First-principles data

| formula | space group | system | functional | remark | result |
|---|---|---|---|---|---|
| Ni₂CuAl | Fm-3m | - | r²SCAN+rVV10 | - | electronic density of states near the Fermi level (within about 0.2 eV) 0.559 states/eV per atom; average vF 4.796 10⁵ m/s; orientationally averaged unscreened plasma frequency 6.329 eV; ⟨ρλ⟩ (orientational average) 7.136 10⁻¹⁶ Ω m²; energy relative to the P4/mmm phase 25.81 meV/atom |
| Mg₆RhAg | I4/mmm | - | r²SCAN+rVV10 | - | electronic density of states near the Fermi level (within about 0.2 eV) 0.323 states/eV per atom |
| Nb4GePN2 | P-6m2 | - | r²SCAN-L | - | electronic density of states near the Fermi level (within about 0.2 eV) 0.501 states/eV per atom |
| 2H-AgAlO₂ | - | +1.5% biaxial strain in the (11-20) plane | r²SCAN | - | softest optical mode frequency at q = 0 (negative if unstable) 55.05 cm-1; average high-frequency dielectric constant 5.350; zero-frequency electronic refractive index (directional average) 2.313 |
| Mg₃BN₃ | P6₃/m | at 9 GPa | TASK | - | theoretical electronic band gap 3.73 eV |
| NbRuC | P3m1 | - | optB88-vdW | - | electronic density of states near the Fermi level (within about 0.2 eV) 0.759 states/eV per atom; average vF 3.818 10⁵ m/s |
| La₂InFeO₆ | R-3 | - | GGA-PBEsol | not the ground state | softest optical mode frequency at q = 0 (negative if unstable) -25.18 cm-1 |
| RuCoAl₂ | Cmmm | - | GGA-PBEsol | - | formation energy from the elements -0.63 eV/atom |
| Ba2MgS3 | P-3m1 | on the lattice of Sr2MgS3 | HSE | - | average distance from each atom to its closest neighbor 2.832 angstrom; average distance from the Ba site to its 6 nearest neighbors 3.006 angstrom |
| Ca2SSe | P4/mmm | - | r²SCAN | - | low-frequency dielectric constant 11.4 |
| CuAlSeS | Cc | - | GGA-PBEsol | - | hole effective mass (harmonic mean over directions) 0.450 m_0; arithmetic mean of the Voigt and Reuss shear moduli 32.77 GPa; E_VRH 86.72 GPa; highest zone-center phonon frequency of the computed cell 424.0 cm-1; mixing energy relative to CuAlSe₂ and CuAlS₂ in the I-42d structure 4.140 meV/atom; ν (Hill average) 0.323 |
| Tl2CaF4 | I4/mmm | - | PET-MAD-S 1.6 (machine-learned potential) | - | formation energy from the elements -2.87 eV/atom |